According to PET-MAD, on structures that it relaxed and DFT didn't, the (10-12) Ca5As3 surface (space group P6_3/mcm, No. 193) (remark: on (10−12), N next to Ca, H to As and Ca) has an activation energy for NH3* dissociation (ML potential energies and geometries) of 0.80 eV and an energy of the NH3 dissociation transition state, optimised and evaluated with a machine-learned interatomic potential of -0.16 eV.